formula; space group; system; functional; remark; result
substitutional F at the O site in amorphous InGaZnO4 quenched at 270 K/ps; -; original O-site coordination: 1 Ga + 2 In at 1.82, 2.14 and 2.32 Å, respectively; HISS; "a learned potential made the glass; not checked against measurements; one site in one model"; (-/+) level's depth below the conduction band minimum -0.44 eV
ScGe; Cmcm; -; PBEsol; not checked against measurements; "squared Drude plasma frequency (ħω_p)² along a 5.04 eV²; squared Drude plasma frequency (ħω_p)² along b 9.13 eV²; ħ²ω_p² (Drude, E ∥ c) 31.6 eV²"
gaseous Ir(OAc)3; -; name: tris(acetato)iridium; ωB97X-D3(BJ); -; "Ir–O distance (center to ligand) 2.071 angstrom; smallest O–Ir–O bond angle 63 °; maximum O-Ir-O angle 166 °"
a 4-layer stack of WSe2 in AbA CaC AbA BcB stacking; -; sites lettered from the bottom, anions in capitals; rev-vdW-DF2; not checked against measurements; "vertical distance between the adjacent surface atomic planes of layers 1 and 2, counted from the bottom 3.184 angstrom; vertical distance between the adjacent surface atomic planes of layers 2 and 3, counted from the bottom 3.184 angstrom; vertical distance between the adjacent surface atomic planes of layers 3 and 4, counted from the bottom 3.183 angstrom"
β-gallium oxide; C2/m; gallium-site sodium, ground-state structure at each charge state q; r2SCAN; not checked against measurements; "relaxation volume in charge state 0 8.2 Å3; dE_f/dε for biaxial strain in the (001) plane, tension positive, q = 0 -120 meV/%; formation energy change per unit tensile strain under [100] uniaxial stress, defect charge 0 27 meV/%"
reaction Rh(Me-amd)(CO)2(g) + N2H4(g) → Rh(s) + 4 HCN(g) + 2 CO(g) + 9/2 H2(g); -; Me-amd: N,N'-dimethylacetamidinate; CCSD(T) with measured sublimation enthalpies; -; reaction enthalpy at 298 K 4.44 eV
gas-phase reaction RuBr(CO)2⁻ → Ru(CO)2⁻ + Br; -; -; ωB97M-V//ωB97X-D3(BJ); "not checked against measurements; unsure, as CCSD(T) disagrees"; 0 K dissociation energy 4.81 eV
gaseous BCl(NEtMe)⁻; -; singlet, anion of: chloro(ethylmethylamido)boron; ωB97X-D3(BJ); -; zero-point energy correction 3.108 eV